Simulation summary

## Ti–O bond cleavage in Ti(OH)₃-OTi(OH)₃ (a cluster model of TiO₂) by HF₂⁻ in aqueous solution, with 2 extra explicit water molecules and 1 M etchant, route where the new group first attaches to the metal
ωB97M-V/SMD//B3LYP-D4 results
remark: this method missed its lab check; includes the metal's uptake of water; the metal may hold too few waters; forms with a further bridge, which can be much lower, were left out
electronic energy of the reactant complex relative to the isolated reactants: -86.6 kJ/mol
electronic energy of the first transition structure (Ti–F formation accompanied by H transfer) measured from the reactants at infinite separation: -65.6 kJ/mol
electronic energy of the first intermediate (bond intact, new non-water ligand on the metal) relative to the separated reactants: -105.7 kJ/mol
electronic energy of TS2 (Ti–F bond formation) relative to separated reactants: -98.6 kJ/mol
ΔE_elec (separated reactants → Int2, bond intact, new metal-bound group other than H2O): -140.5 kJ/mol
electronic energy of the third saddle point (Ti-O breaking) relative to the separated-reactant limit: -94.1 kJ/mol

## the aqueous cleavage of the Si-Si bond of Si(OH)-Si at a corner of a ten-atom cage cut from silicon and capped with H, as on a (111) face (a cluster model of silicon) by water (helped by NH3), 3 further explicit waters, etchant at 1 mol/L, direct path with no adduct
ωB97M-V/SMD//B3LYP-D4 results
remark: this method missed its lab check
electronic energy of the reactant complex relative to the isolated reactants: -48.5 kJ/mol
electronic energy of the first transition state relative to the separated reactants (Si-O forms, Si-Si breaks and H transfer): -2.8 kJ/mol
Eel(INT, bond broken, new group on the center) − Eel(separated reactants): -27.0 kJ/mol
TS2 electronic energy (H transfer, vs. free reactants): 0.6 kJ/mol
electronic energy of the product complex relative to the isolated reactants: -108.4 kJ/mol

## Si-Si bond breaking in SiH₂-Si by H2O with NH₃ assistance, edge site, ten-atom Si cage with H termination, (100)-face cluster model, aqueous, microsolvated by 3 additional H2O, c(etchant) = 1 mol/L, direct path without an adduct
ωB97M-V/SMD//B3LYP-D4 results
remark: this method missed its lab check
electronic energy of the reactant complex relative to the isolated reactants: -27.4 kJ/mol
electronic energy of the first transition state relative to the separated reactants (Si-O forms, Si-Si breaks and H transfer): 24.0 kJ/mol
Eel(INT, bond broken, new group on the center) − Eel(separated reactants): -11.7 kJ/mol
TS2 electronic energy (H transfer, vs. free reactants): 14.6 kJ/mol
electronic energy of the product complex relative to the isolated reactants: -74.3 kJ/mol

## silicon cluster Si(SiH₃)F₂-H: Si-H cleavage by acid hydrolysis with aqueous H₃O⁺, associative attack at 1 molar etchant, with 3 more water molecules included explicitly
ωB97M-V/SMD//B3LYP-D4 results
remark: this method missed its lab check; probably too high, as the hydronium must stay beside the bond
electronic energy of the reactant complex relative to the isolated reactants: -24.1 kJ/mol
electronic energy of the first intermediate (adduct) relative to the separated reactants: -17.8 kJ/mol
TS2 electronic energy (H transfer, vs. free reactants): 2.8 kJ/mol
electronic energy of the addition intermediate Int2 relative to the separated-reactant asymptote: 2.7 kJ/mol
electronic energy of the third transition state relative to the separated reactants (Si-H breaks and H transfer): 43.2 kJ/mol
electronic energy of the product complex relative to the isolated reactants: -83.5 kJ/mol

## F⁻-induced Si–Ge bond scission in the SiGe model cluster SiH₂(GeH₃)-GeH₃ in water, associative attack at 1 molar etchant, with 6 more water molecules included explicitly
ωB97M-V/SMD//B3LYP-D4 results
remark: this method missed its lab check
electronic energy of the reactant complex relative to the isolated reactants: -27.5 kJ/mol
electronic energy of transition state 1 (silicon–fluorine bond formation) referenced to the infinitely separated reactants: -5.9 kJ/mol
electronic energy of the first intermediate (adduct) relative to the separated reactants: -11.6 kJ/mol
E_elec rel. to isolated reactants (2nd intermediate, bond broken, new group on centre): 17.4 kJ/mol
electronic energy of the third intermediate relative to the separated reactants, with the bond broken and a new group on the center: 10.0 kJ/mol
electronic energy change from the separated reactants to the fourth transition state (transfer of hydrogen): 38.2 kJ/mol

## aqueous oxidation of the Si-C bond in Si(OH)F₂-CH₂SiH₃, a cluster model of SiC or SiCO, by H₂SO₅, +3 explicit H2O, [preassociated etchant] = 1 M, stepwise oxidation
ωB97M-V/SMD//B3LYP-D4 results
remark: this method missed its lab check
electronic energy of the reactant complex relative to the isolated reactants: -38.2 kJ/mol
electronic energy of the first transition structure (Si–O formation accompanied by H transfer) measured from the reactants at infinite separation: 7.3 kJ/mol
ΔEel(separated reactants → intermediate adduct): 5.4 kJ/mol
electronic energy of the product complex relative to the isolated reactants: -363.5 kJ/mol

## the aqueous cleavage of the Si-Br bond of Si(SiH3)3-Br (a cluster model of silicon after a halogen's etch) by HF2⁻, 1 further explicit water, etchant at 1 mol/L, associative path
ωB97M-V/SMD//B3LYP-D4 results
remark: this method missed its lab check; with so few waters the separated reactants lie too high, so the etchant seems too reactive
electronic energy of the reactant complex relative to the isolated reactants: -24.5 kJ/mol
ΔEel(separated reactants → intermediate adduct): -72.3 kJ/mol
electronic energy of the product complex relative to the isolated reactants: -96.0 kJ/mol

## Hf–N bond cleavage in HfF₃-NHHf(OH)₃ (a cluster model of an oxidized hafnium nitride surface) by HF₂⁻ in aqueous solution, with 3 extra explicit water molecules and 1 M etchant, route where the new group first attaches to the metal
ωB97M-V/SMD//B3LYP-D4 results
remark: this method missed its lab check; includes the metal's uptake of water; the metal may hold too few waters; forms with a further bridge, which can be much lower, were left out
electronic energy of the reactant complex relative to the isolated reactants: -260.4 kJ/mol
electronic energy of transition state 1 (hafnium–fluorine bond formation) referenced to the infinitely separated reactants: -235.1 kJ/mol
electronic energy of the first intermediate (bond intact, new non-water ligand on the metal) relative to the separated reactants: -327.5 kJ/mol
ZPE-uncorrected electronic energy of TS2 relative to separated reactants, Hf-F forming plus H transfer: -303.2 kJ/mol
ΔE_elec (separated reactants → Int2, bond intact, new metal-bound group other than H2O): -366.0 kJ/mol
electronic energy of the third saddle point (Hf-N breaking) relative to the separated-reactant limit: -294.9 kJ/mol

## the aqueous cleavage of the Si-C bond of SiF3-CH2NH2 (a cluster model of a low-k film, as made or after a plasma) by F⁻, 3 further explicit waters, etchant at 1 mol/L, associative path
ωB97M-V/SMD//B3LYP-D4 results
remark: this method missed its lab check
electronic energy of the reactant complex relative to the isolated reactants: -29.4 kJ/mol
electronic energy of the first intermediate (adduct) relative to the separated reactants: -130.6 kJ/mol
electronic energy of TS2 (Si–F bond formation) relative to separated reactants: -97.5 kJ/mol
electronic energy of the addition intermediate Int2 relative to the separated-reactant asymptote: -130.8 kJ/mol
electronic energy of the third TS with respect to the isolated reactants, Si-C bond cleavage coupled with transfer of 3 H: -10.3 kJ/mol
electronic energy of the product complex relative to the isolated reactants: -200.3 kJ/mol

## NH₃-assisted hydrolysis of the B-O bond in BF₂-OSi(OH)₃ (a borosilicate glass cluster model) in aqueous solution, associative attack at 1 molar etchant, with 3 more water molecules included explicitly
ωB97M-V/SMD//B3LYP-D4 results
remark: this method missed its lab check
electronic energy of the reactant complex relative to the isolated reactants: -59.6 kJ/mol
electronic energy of the first intermediate (adduct) relative to the separated reactants: -159.4 kJ/mol
TS2 electronic energy (H transfer, vs. free reactants): -85.9 kJ/mol
electronic energy of the addition intermediate Int2 relative to the separated-reactant asymptote: -93.5 kJ/mol
electronic energy of the product complex relative to the isolated reactants: -154.8 kJ/mol

## Si–Ge bond cleavage in Si(GeH₃)₂(OH)-GeH₃ (a cluster model of SiGe) by HF together with H₃O⁺ in aqueous solution, 3 extra explicit H2O, [preassociated etchant] = 1 M, associative mechanism
ωB97M-V/SMD//B3LYP-D4 results
remark: this method missed its lab check
electronic energy of the reactant complex relative to the isolated reactants: -45.3 kJ/mol
electronic energy of the first transition structure (Si–F formation accompanied by H transfer) measured from the reactants at infinite separation: -17.9 kJ/mol
electronic energy of the first intermediate (adduct) relative to the separated reactants: -35.6 kJ/mol
electronic energy ΔEel of the second TS (H transfer with rupture of the Si–Ge bond) referenced to the infinitely separated reactants: 28.3 kJ/mol
E_elec rel. to isolated reactants (2nd intermediate, bond broken, new group on centre): 26.8 kJ/mol
relative electronic energy of TS3 (transfer of 2 H, separated reactants = 0): 31.9 kJ/mol

## aqueous Si-N bond scission in Si(NHSiH₃)(NH₂)₂-NHSiH₃ (a cluster representing silicon nitride) by H₃PO₄ in the presence of H₃O⁺, 3 extra explicit H2O, [preassociated etchant] = 1 M, associative mechanism
ωB97M-V/SMD//B3LYP-D4 results
remark: this method missed its lab check
electronic energy of the reactant complex relative to the isolated reactants: -108.0 kJ/mol
electronic energy of transition state 1 (silicon–oxygen bond formation) referenced to the infinitely separated reactants: -109.5 kJ/mol
electronic energy of the first intermediate (adduct) relative to the separated reactants: -174.2 kJ/mol
TS2 electronic energy (H transfer, vs. free reactants): -137.6 kJ/mol
electronic energy of the addition intermediate Int2 relative to the separated-reactant asymptote: -162.0 kJ/mol
TS3 electronic energy (H transfer, vs. free reactants): -139.4 kJ/mol

## breaking of the silicon-silicon bond in SiH(SiH₃)₂-SiH₃ (a molecular model of silicon) by the HF₂⁻ ion in water, 1 additional explicit water molecule(s), etchant 1 mol/L, associative pathway
ωB97M-V/SMD//B3LYP-D4 results
remark: this method missed its lab check; with so few waters the separated reactants lie too high, so the etchant seems too reactive
electronic energy of the reactant complex relative to the isolated reactants: -18.8 kJ/mol
electronic energy of transition state 1 (silicon–fluorine bond formation) referenced to the infinitely separated reactants: 12.5 kJ/mol
electronic energy of the first intermediate (adduct) relative to the separated reactants: 10.2 kJ/mol
E_elec rel. to isolated reactants (2nd intermediate, bond broken, new group on centre): 62.8 kJ/mol
TS3 electronic energy (H transfer, vs. free reactants): 65.0 kJ/mol
electronic energy of the product complex relative to the isolated reactants: -105.9 kJ/mol

## the aqueous cleavage of the Si-N bond of Si(NHSiH3)(NH2)2-NH2 (a cluster model of silicon nitride) by H3PO4 with H3O⁺, 3 further explicit waters, etchant at 1 mol/L, its parts already together, associative path
ωB97M-V/SMD//B3LYP-D4 results
remark: this method missed its lab check
electronic energy of the reactant complex relative to the isolated reactants: -121.0 kJ/mol
electronic energy of transition state 1 (silicon–oxygen bond formation) referenced to the infinitely separated reactants: -113.6 kJ/mol
electronic energy of the first intermediate (adduct) relative to the separated reactants: -189.2 kJ/mol
electronic energy of the addition intermediate Int2 relative to the separated-reactant asymptote: -186.6 kJ/mol
ΔE_elec of the Si–N bond-breaking transition state TS2 vs. separated reactants: -144.9 kJ/mol
electronic energy of the product complex relative to the isolated reactants: -263.1 kJ/mol

## reaction of water with SiF₃–CH₂Si(OH)₃ (model compound for SiC or SiCO) that cleaves the Si–C linkage in aqueous solution, associative reaction in pure water with 3 more waters included explicitly
ωB97M-V/SMD//B3LYP-D4 results
remark: this method missed its lab check
electronic energy of the reactant complex relative to the isolated reactants: -40.4 kJ/mol
ΔEel(separated reactants → intermediate adduct): -41.6 kJ/mol
ΔE‡_elec (separated reactants → TS2, Si–C bond rupture, 2 × H transfer): 107.0 kJ/mol
electronic energy of the product complex relative to the isolated reactants: -130.0 kJ/mol

## Si–O bond cleavage in Si(OSiH₃)₂(OH)-OH (SiO₂ cluster model) by HF with H₃PO₄ in aqueous solution, 3 extra explicit H2O, [preassociated etchant] = 1 M, associative mechanism
ωB97M-V/SMD//B3LYP-D4 results
remark: this method missed its lab check
electronic energy of the reactant complex relative to the isolated reactants: -38.8 kJ/mol
electronic energy of the first transition structure (Si–F formation accompanied by H transfer) measured from the reactants at infinite separation: -20.7 kJ/mol
electronic energy of the first intermediate (adduct) relative to the separated reactants: -42.6 kJ/mol
TS2 electronic energy (H transfer, vs. free reactants): -32.8 kJ/mol
electronic energy of the addition intermediate Int2 relative to the separated-reactant asymptote: -39.2 kJ/mol
electronic energy of the third saddle point (Si-O breaking) relative to the separated-reactant limit: -31.6 kJ/mol